compound	symmetry	functional	cell volume per atom [Å3/atom]
TiCo$_{6}$Ge$_{3}$Si$_{3}$	No. 183	PET-OMat-S (machine-learned potential)	12.4